At the HSE06 hybrid DFT level, a (11-20)-oriented film of Rb4BeP2 (about 9 Å thick, orientation given in the ordered crystal's axes, with magnesium in place of the outermost beryllium) shows an electron affinity (EA) of 2.13 eV. According to r2SCAN meta-GGA, the (010) surface of AgGaS2 in Pna21 (4.0 Å film) has an electron affinity (EA) of 3.52 eV. According to WC, the (010) surface of Hg2ZnS3 in Cmc2_1 (3.5 Å thick film) has an electron affinity (EA) of 4.19 eV. At the DFT (PBEsol) level, the (010) surface of Hg3STe2 in Imm2 (6.7 Å thick film) shows an electron affinity (EA) of 4.27 eV. According to HSE06+D3, a two-dimensional (2D) nanosheet of HfSnSe4 in P2_1/m (thickness 1 layer) has an electron affinity (EA) of 5.01 eV. At the r2SCAN+rVV10 level, a two-dimensional (2D) nanosheet of Sn2TeSe6 in C2/m (2 monolayers) shows an electron affinity (EA) of 5.10 eV. At the vdW-DF3-opt1 level, the (110) surface of AgBi3O4Br2 in Amm2 (5.9 Å thick film) shows an electron affinity (EA) of 3.33 eV. According to HSE06 hybrid DFT, the (010) surface of Ag2GeSSe2 in Cmc2_1 (3.6 Å thick film) has an electron affinity (EA) of 3.51 eV. At the DFT (PBEsol) level, the (100) surface of KHI2 in I4/mcm (11.8 Å film) shows an electron affinity (EA) of 2.29 eV. At the r2SCAN meta-GGA level, the (100) surface of strontium copper tungstate in I4/m (5.4 Å thick film) shows an electron affinity (EA) of 4.81 eV. According to PBEsol+D3(BJ), the (11-20) surface of Mg2HgZnS4 in P3m1 (9.9 Å thick film) has an electron affinity (EA) of 3.81 eV. According to HSE06+D3, a sheet of LaFI2 in P63/mmc (2 layers) has an electron affinity (EA) of 3.36 eV. According to HISS, the (110) surface of Sn2OFBr in Cmme (7.7 Å thick film) has an electron affinity (EA) of 2.97 eV. According to r2SCAN meta-GGA, the (0001) surface of Ba3RuN3 in P6_3/m (10.9 Å thick film) has an electron affinity (EA) of 2.26 eV. According to DFT (PBEsol), a two-dimensional (2D) nanosheet of Pb3CdSSe3 (remark: doubtful) has an electron affinity (EA) of 3.57 eV. According to DFT-LDA, a two-dimensional (2D) nanosheet of SbSe2 has an electron affinity (EA) of 4.30 eV. At the rev-vdW-DF2 level, the (110) surface of Ca2Nb2O7 in C2/m (16.4 Å film) shows an electron affinity (EA) of 3.01 eV. According to r2SCAN meta-GGA, the (100) surface of KAuCl2 in C2/m (16.3 Å film) has an electron affinity (EA) of 2.75 eV. According to HSEsol, the (11-20) surface of Pb5STe4 in R-3m (9.0 Å film) has an electron affinity (EA) of 3.61 eV. At the rev-vdW-DF2 level, a two-dimensional (2D) nanosheet of BiIn3Sb2Te9 in Cm (2 monolayers) (remark: doubtful) shows an electron affinity (EA) of 4.96 eV. At the DFT (PBEsol) level, the (001) surface of KLiCu2Cl4 in I222 (4.0 Å thick film) shows an electron affinity (EA) of 2.57 eV. According to r2SCAN meta-GGA, the (110) surface of La3NPSb in P2_1/m (11.5 Å thick film) has an electron affinity (EA) of 2.93 eV. According to r2SCAN meta-GGA, the (100) surface of YAgS2 in C2 (13.3 Å thick film) has an electron affinity (EA) of 4.24 eV. According to DFT (PBEsol), the (100) surface of ordered Ge0.25Si0.75 in Pmmn (H-passivated thin film, t = 5.8 Å) has an electron affinity (EA) of 3.36 eV. According to DFT (PBEsol), a (100)-oriented film of TlCu3Se2 (roughly 14 angstroms thick) has an electron affinity (EA) of 3.90 eV. At the HISS level, the (11-20) surface of BaMgAsH in P3m1 (9.0 Å thick film) shows an electron affinity (EA) of 2.09 eV. At the DFT (PBEsol) level, the (100) surface of tellurium dioxide in Fdd2 (9.7 Å thick film) shows an electron affinity (EA) of 3.55 eV. According to HSE06 hybrid DFT, the (100) surface of Cs2SnCl3Br in I4mm (13.7 Å thick film) has an electron affinity (EA) of 2.25 eV. According to r2SCAN meta-GGA, a two-dimensional (2D) nanosheet of HfZr2S6 has an electron affinity (EA) of 5.18 eV. At the DFT (PBEsol) level, the (100) surface of ordered Ga0.8Al0.2Sb in I-4m2 (8.7 Å thick film) shows an electron affinity (EA) of 4.08 eV. At the rev-vdW-DF2 level, a two-dimensional (2D) nanosheet of SiSb2Te4 in R-3m (2 monolayers) shows an electron affinity (EA) of 4.33 eV. At the PBEsol+D3(BJ) level, a two-dimensional (2D) nanosheet of BiSbS3 in C2/m (2 monolayers) shows an electron affinity (EA) of 4.90 eV.